Simulation summary

compound, system, method, remark, result
amorphous indium-zinc oxide (1:1 In:Zn), "O atom (bonded to 2 In and 2 Zn; 3.59 Å from the defect) at an O vacancy holding one H (charge +1; as H on metal; the missing O was bonded to 3 In and 1 Zn; nearest metals Zn at 1.8 Å, In at 2.2 Å, In at 2.3 Å, In at 2.8 Å and In at 2.9 Å)", HSE06 on r2SCAN geometries, such values missed their lab check; a learned potential made the glass, ¹⁷O C_Q 1.76 MHz
amorphous In-Zn oxide (In:Zn = 1:5), "O atom (bonded to 4 Zn; 3.36 Å from the defect) at an O vacancy (charge +2; the missing O was bonded to 1 In and 3 Zn; nearest metals Zn at 2.4 Å, Zn at 2.5 Å, Zn at 2.7 Å, Zn at 3.1 Å and In at 3.1 Å)", r2SCAN, "such values missed their lab check; a learned potential made the glass; includes a lasting rearrangement of the glass; the sign means little, as η is near 1", ¹⁷O C_Q -2.58 MHz; asymmetry η_Q of the quadrupole coupling tensor 0.94
amorphous Ga-Zn oxide (Ga:Zn = 2:1), "O atom (bonded to 2 Ga and 1 Zn; 3.47 Å from the defect) at interstitial H (charge -1; as a hydroxyl; nearest metals Ga at 2.5 Å, Zn at 2.5 Å, Ga at 2.5 Å, Ga at 2.7 Å and Ga at 2.8 Å)", r2SCAN, such values missed their lab check; a learned potential made the glass; metals trap two of the electrons, ¹⁷O C_Q 4.50 MHz; asymmetry η_Q of the quadrupole coupling tensor 0.41
amorphous Ga-Zn oxide (Ga:Zn = 5:1), "O atom (bonded to 3 Ga; 2.64 Å from the defect) at an O vacancy holding one H (charge -1; as H on metal; the missing O was bonded to 3 Ga; nearest metals Ga at 1.6 Å, Ga at 1.7 Å, Ga at 2.2 Å, Ga at 3.2 Å and Ga at 3.3 Å)", HSE06 on r2SCAN geometries, such values missed their lab check; a learned potential made the glass; metals trap two of the electrons, ¹⁷O C_Q 5.65 MHz
amorphous phase of In-Ga-Zn-O with 5:1:6 cation stoichiometry, "O atom (bonded to 4 Zn; 3.39 Å from the defect) at an O vacancy holding one H (charge -1; as H on metal; the missing O was bonded to 1 In, 1 Ga and 2 Zn; nearest metals Ga at 1.5 Å, Zn at 1.9 Å, In at 2.0 Å, Zn at 2.7 Å and Zn at 2.8 Å)", r2SCAN, "such values missed their lab check; a learned potential made the glass; it may ionize in a larger cell; metals trap two of the electrons, and in HSE06 such forms are almost never as stable as charge +1; the sign means little, as η is near 1", ¹⁷O C_Q -2.20 MHz; asymmetry η_Q of the quadrupole coupling tensor 0.97
amorphous In2O3, "O atom (bonded to 3 In at 1.99 to 2.11 Å), no defects, quench #7", r2SCAN with semicore states, such values missed their lab check; a learned potential made the glass, ¹⁷O C_Q 5.63 MHz
amorphous indium-gallium oxide (2:1 In:Ga), "O atom (bonded to 1 In and 2 Ga; 2.62 Å from the defect) at an O vacancy holding two H (charge 0; as two H on metals; the missing O was bonded to 1 In and 2 Ga; nearest metals Ga at 2.0 Å, Ga at 2.1 Å, In at 2.4 Å, In at 2.9 Å and Ga at 3.6 Å)", r2SCAN, such values missed their lab check; a learned potential made the glass, ¹⁷O C_Q 5.98 MHz; asymmetry η_Q of the quadrupole coupling tensor 0.12
amorphous gallium-zinc oxide (1:1 Ga:Zn), "O atom (bonded to 3 Ga; 3.35 Å from the defect) at an O vacancy holding one H (charge +1; as H on metal; the missing O was bonded to 2 Ga and 1 Zn; nearest metals Ga at 1.8 Å, Ga at 2.7 Å, Zn at 3.0 Å, Zn at 3.5 Å and Ga at 3.6 Å)", LAK on r2SCAN geometries, such values missed their lab check; a learned potential made the glass, ¹⁷O C_Q 5.53 MHz
amorphous indium-zinc oxide (1:3 In:Zn), "O atom (bonded to 1 In and 3 Zn; 2.96 Å from the defect) at an O vacancy holding one H (charge +1; as H on metal; the missing O was bonded to 1 In and 3 Zn; nearest metals Zn at 1.8 Å, In at 2.1 Å, Zn at 2.5 Å, Zn at 2.6 Å and Zn at 2.9 Å)", LAK on r2SCAN geometries, such values missed their lab check; a learned potential made the glass, ¹⁷O C_Q 3.74 MHz
amorphous In-Ga-Zn oxide (In:Ga:Zn = 2:3:1), "O atom (bonded to 2 In, 1 Ga and 1 Zn; 3.17 Å from the defect) at an O vacancy with one H 4.2 Å away (charge -1; as H on metal; the missing O was bonded to 2 In and 2 Ga; the metals nearest to the vacant site are In at 1.6 Å, Zn at 1.8 Å, Ga at 1.9 Å, Ga at 3.1 Å and Ga at 3.6 Å)", r2SCAN, "such values missed their lab check; a learned potential made the glass; it may ionize in a larger cell; metals trap two of the electrons, and in HSE06 such forms are almost never as stable as charge +1", ¹⁷O C_Q -2.54 MHz; asymmetry η_Q of the quadrupole coupling tensor 0.69
amorphous phase of In-Ga-Zn-O with 5:1:3 cation stoichiometry, "O atom (bonded to 4 In at 2.10 to 2.55 Å), no defects, quench #5", LAK on r2SCAN geometries, such values missed their lab check; a learned potential made the glass, ¹⁷O C_Q 3.60 MHz
amorphous phase of In-Ga-Zn-O with 1:1:2 cation stoichiometry, "O atom (bonded to 2 Ga and 1 Zn; 2.88 Å from the defect) at an O vacancy (charge +2; the missing O was bonded to 1 In and 2 Ga; nearest metals Ga at 1.8 Å, In at 2.4 Å, Ga at 2.7 Å, Ga at 3.2 Å and In at 3.6 Å)", HSE06 on r2SCAN geometries, such values missed their lab check; a learned potential made the glass, ¹⁷O C_Q 4.27 MHz